{"formula": "LiAlS2", "sg": "I-42d", "xc": "r2SCAN0", "theoretical band gap [eV]": 5.5}
{"formula": "Ba2CuNiGe6", "sg": "Amm2", "case": "pressurized to 2 GPa", "xc": "r2SCAN", "longest Ge–neighbour distance in the first coordination sphere [Å]": 2.724, "volume change [%]": -2.664}
{"formula": "IrCu2", "sg": "P-62m", "xc": "PBEsol", "density of states N(E) averaged over approximately EF ± 0.2 eV [states/eV per atom]": 0.642, "Hill-averaged shear modulus GH [GPa]": 33.68, "modulus of elasticity (Hill average) [GPa]": 96.09, "elastic tensor component C11 [GPa]": 277.7, "elastic tensor component C12 [GPa]": 203.3, "elastic tensor component C13 [GPa]": 143.4}
{"formula": "In6GaSb7", "sg": "R3m", "xc": "PBEsol", "remark": "metallic, and in good metals electrons carry most of the heat; the lattice part leaves out scattering by electrons, so may be too high", "lowest zone-centre optic mode frequency (negative when imaginary) [cm-1]": 20.06, "average lattice thermal conductivity at room temperature [W/(m·K)]": 8.738, "basal-plane (⊥ c) lattice thermal conductivity at room temperature [W/(m·K)]": 9.043, "κL,c(300 K) [W/(m·K)]": 8.130, "isotopically pure lattice thermal conductivity κ_pure at room temperature, averaged over x, y and z [W/(m·K)]": 8.783}
{"formula": "CaPd7", "sg": "Fm-3m", "xc": "SevenNet-l3i5 (machine-learned potential)", "average volume per atom [Å³ per atom]": 16}
{"formula": "Cu4S3O", "sg": "I-42m", "case": "pressurized to 2.5 GPa", "xc": "PET-MAD-S 1.6 (machine-learned potential)", "lowest zone-centre optic mode frequency (negative when imaginary) [cm-1]": 103.2}
{"formula": "ordered SrTe0.25Se0.75", "sg": "R-3m", "xc": "r2SCAN", "lowest zone-centre optic mode frequency (negative when imaginary) [cm-1]": 56.82, "ε∞ (isotropic average)": 4.889, "static refractive index n(0) averaged over directions": 2.211, "linear birefringence (e-ray index minus o-ray index)": -0.007}
{"formula": "Cs3TlF4", "sg": "R3m", "case": "-2% biaxial strain in the (0001) plane", "xc": "RS-DDH", "theoretical band gap [eV]": 6.9}